First-principles data

tetragonal FeCoNiCuSr2N4 in P4mm was studied in DFT-r2SCAN, where its formation energy equals -0.39 eV per atom.

AuZn2Bi in P63/mmc was studied in r2SCAN+rVV10, where its formation energy equals 0.06 eV per atom.

cubic Ga6AgAs9 in F-43m was studied in r2SCAN+rVV10, where its formation energy equals -0.20 eV per atom.

Within r2SCAN+rVV10, orthorhombic V2P3 in Cmcm is found to have a formation energy of -0.70 eV per atom.

Within DFT-r2SCAN, trigonal NbSr in P-3m1 is found to have a formation energy of 0.24 eV per atom.

orthorhombic PtTi3P2 in Cmcm was studied in r2SCAN+rVV10, where its formation energy equals -1.15 eV per atom.

Within DFT-r2SCAN, ScGe2 in Cmcm (no spin) is found to have a formation energy of -0.57 eV per atom.

Within r2SCAN+rVV10, triclinic WTaAlO7 in P-1 is found to have a formation energy of -2.86 eV per atom.